Simulation summary

| Crystal | Space group | Functional | Remark | Result |
|---|---|---|---|---|
| RhSi in contact with Ga2AsSb(001) | - | r2SCAN with HSE06 band edges | this method failed a lab check: a barrier's change between two contacts on one III–V crystal; this method failed a lab check: a barrier's change between two nitrides or other such compounds on Si or Ge | electron Schottky barrier 0.251 eV; hole Schottky barrier 0.161 eV |
| Hf3Zr3TaOs2 | I4mm | r²SCAN | - | lattice-mismatch strain for the best symmetry-conserving match to a diamond(001) substrate 9.9 %; smallest supercell area lattice-matched to diamond(001) within 2% 51 Å²; in-plane strain for the best simple symmetry-conserving match to (001)-oriented diamond 9.9 %; in-plane strain ε at the optimal simple epitaxial match with diamond(001) 9.9 % |